Simulation summary

compound; case; theory; remark; result
single gas-phase pair of neutral Ru and W atoms; for the lowest-energy unrestricted determinant found; scalar-relativistic MP2; unlike r2SCAN's; "net unpaired electron count at an internuclear distance of 1.5 Å 0.00; net unpaired electron count at an internuclear distance of 1.6 Å 0.00; net unpaired electron count at an internuclear distance of 1.8 Å 0.00"
single gas-phase pair of neutral Al and Cu atoms; for the lowest-energy unrestricted determinant found; scalar-relativistic MP2; unlike r2SCAN's; "net unpaired electron count at an internuclear distance of 0.8 Å 4; net unpaired electron count at an internuclear distance of 1.4 Å 0.00"
an isolated pair of neutral Be and Ne atoms; lowest electronic state found, spin-unrestricted; scalar-relativistic r2SCAN; -; "net unpaired electron count at an internuclear distance of 1.2 Å 0.00; net unpaired electron count at an internuclear distance of 1.3 Å 0.00; net unpaired electron count at an internuclear distance of 1.4 Å 0.00; net unpaired electron count at an internuclear distance of 1.5 Å 0.00; net unpaired electron count at an internuclear distance of 1.6 Å 0.00; net unpaired electron count at an internuclear distance of 1.8 Å 0.00"
free pair of neutral cobalt atoms; for the lowest-energy unrestricted determinant found; scalar-relativistic PBE0; unlike r2SCAN's; net unpaired electron count at an internuclear distance of 1.4 Å 2
single gas-phase pair of neutral B and Mg atoms; for the lowest-energy unrestricted determinant found; scalar-relativistic r2SCAN; -; "net unpaired electron count at an internuclear distance of 0.3 Å 3; net unpaired electron count at an internuclear distance of 0.35 Å 3; net unpaired electron count at an internuclear distance of 0.4 Å 3; net unpaired electron count at an internuclear distance of 0.45 Å 3; net unpaired electron count at an internuclear distance of 0.5 Å 3; net unpaired electron count at an internuclear distance of 0.6 Å 3"
single gas-phase pair of neutral S and Cs atoms; for the lowest-energy unrestricted determinant found; scalar-relativistic Hartree-Fock; unlike r2SCAN's; "net unpaired electron count at an internuclear distance of 0.25 Å 5; net unpaired electron count at an internuclear distance of 0.4 Å 3; net unpaired electron count at an internuclear distance of 0.45 Å 3; net unpaired electron count at an internuclear distance of 0.6 Å 3"
single gas-phase pair of neutral Cs and La atoms; for the lowest-energy unrestricted determinant found; scalar-relativistic ωB97M-V; unlike r2SCAN's; "net unpaired electron count at an internuclear distance of 2.8 Å 2; net unpaired electron count at an internuclear distance of 3 Å 2"
single gas-phase pair of neutral Cs and Ir atoms; for the lowest-energy unrestricted determinant found; scalar-relativistic CCSD(T); unlike r2SCAN's; net unpaired electron count at an internuclear distance of 2.2 Å 0.00
single gas-phase pair of neutral Ti and Pb atoms; for the lowest-energy unrestricted determinant found; scalar-relativistic ωB97M-V; unlike r2SCAN's; net unpaired electron count at an internuclear distance of 2 Å 2
single gas-phase pair of neutral Fe and Tc atoms; for the lowest-energy unrestricted determinant found; scalar-relativistic ωB97M-V; unlike r2SCAN's; "net unpaired electron count at an internuclear distance of 1.3 Å 1; net unpaired electron count at an internuclear distance of 1.6 Å 1; net unpaired electron count at an internuclear distance of 1.8 Å 1"
single gas-phase pair of neutral Rb and Y atoms; for the lowest-energy unrestricted determinant found; scalar-relativistic r2SCAN; -; "net unpaired electron count at an internuclear distance of 0.8 Å 0.00; net unpaired electron count at an internuclear distance of 0.9 Å 2; net unpaired electron count at an internuclear distance of 1 Å 0.00; net unpaired electron count at an internuclear distance of 1.1 Å 0.00; net unpaired electron count at an internuclear distance of 1.6 Å 2; net unpaired electron count at an internuclear distance of 1.8 Å 2"
single gas-phase pair of neutral Mg and Mo atoms; for the lowest-energy unrestricted determinant found; scalar-relativistic PBE0; unlike r2SCAN's; net unpaired electron count at an internuclear distance of 2 Å 6
single gas-phase pair of neutral Ni and Os atoms; for the lowest-energy unrestricted determinant found; scalar-relativistic MP2; unlike r2SCAN's; net unpaired electron count at an internuclear distance of 1.5 Å 0.00
an isolated pair of neutral S and La atoms; lowest electronic state found, spin-unrestricted; scalar-relativistic CCSD(T); unlike r2SCAN's; net unpaired electron count at an internuclear distance of 1.1 Å 1
an isolated pair of neutral He and Be atoms; lowest electronic state found, spin-unrestricted; scalar-relativistic r2SCAN; -; "net unpaired electron count at an internuclear distance of 1.2 Å 0.00; net unpaired electron count at an internuclear distance of 1.3 Å 0.00; net unpaired electron count at an internuclear distance of 1.4 Å 0.00; net unpaired electron count at an internuclear distance of 1.5 Å 0.00; net unpaired electron count at an internuclear distance of 1.6 Å 0.00; net unpaired electron count at an internuclear distance of 1.8 Å 0.00"
single gas-phase pair of neutral O and Ar atoms; for the lowest-energy unrestricted determinant found; scalar-relativistic r2SCAN; -; "net unpaired electron count at an internuclear distance of 2.4 Å 2; net unpaired electron count at an internuclear distance of 2.6 Å 2; net unpaired electron count at an internuclear distance of 2.8 Å 2"
an isolated pair of neutral V and Nb atoms; lowest electronic state found, spin-unrestricted; scalar-relativistic PBE0; unlike r2SCAN's; net unpaired electron count at an internuclear distance of 1.8 Å 2
single gas-phase pair of neutral Ge and Ta atoms; for the lowest-energy unrestricted determinant found; scalar-relativistic LDA; unlike r2SCAN's; "net unpaired electron count at an internuclear distance of 1.6 Å 1; net unpaired electron count at an internuclear distance of 1.8 Å 1; net unpaired electron count at an internuclear distance of 2 Å 1; net unpaired electron count at an internuclear distance of 2.2 Å 1"
single gas-phase pair of neutral I and Cs atoms; for the lowest-energy unrestricted determinant found; scalar-relativistic r2SCAN; -; "net unpaired electron count at an internuclear distance of 0.35 Å 2; net unpaired electron count at an internuclear distance of 0.4 Å 2; net unpaired electron count at an internuclear distance of 0.45 Å 2; net unpaired electron count at an internuclear distance of 0.5 Å 2; net unpaired electron count at an internuclear distance of 0.7 Å 0.00; net unpaired electron count at an internuclear distance of 0.8 Å 4"
single gas-phase pair of neutral Rb and Pt atoms; for the lowest-energy unrestricted determinant found; scalar-relativistic r2SCAN; -; "net unpaired electron count at an internuclear distance of 1.4 Å 1; net unpaired electron count at an internuclear distance of 1.5 Å 1; net unpaired electron count at an internuclear distance of 1.6 Å 1; net unpaired electron count at an internuclear distance of 1.8 Å 1; net unpaired electron count at an internuclear distance of 2 Å 1; net unpaired electron count at an internuclear distance of 2.2 Å 1"
single gas-phase pair of neutral Cu and Y atoms; for the lowest-energy unrestricted determinant found; scalar-relativistic r2SCAN; -; "net unpaired electron count at an internuclear distance of 0.25 Å 0.00; net unpaired electron count at an internuclear distance of 0.3 Å 0.00; net unpaired electron count at an internuclear distance of 0.35 Å 0.00; net unpaired electron count at an internuclear distance of 0.4 Å 0.00; net unpaired electron count at an internuclear distance of 0.45 Å 0.00; net unpaired electron count at an internuclear distance of 0.5 Å 0.00"
single gas-phase pair of neutral Hf and Pb atoms; for the lowest-energy unrestricted determinant found; scalar-relativistic r2SCAN; -; "net unpaired electron count at an internuclear distance of 0.45 Å 0.00; net unpaired electron count at an internuclear distance of 0.5 Å 2; net unpaired electron count at an internuclear distance of 0.6 Å 2; net unpaired electron count at an internuclear distance of 0.7 Å 2; net unpaired electron count at an internuclear distance of 0.8 Å 2; net unpaired electron count at an internuclear distance of 0.9 Å 2"
single gas-phase pair of neutral Ar and Y atoms; for the lowest-energy unrestricted determinant found; scalar-relativistic CCSD(T); unlike r2SCAN's; net unpaired electron count at an internuclear distance of 1.2 Å 1
an isolated pair of neutral V and Sr atoms; lowest electronic state found, spin-unrestricted; scalar-relativistic ωB97M-V; unlike r2SCAN's; net unpaired electron count at an internuclear distance of 1.6 Å 3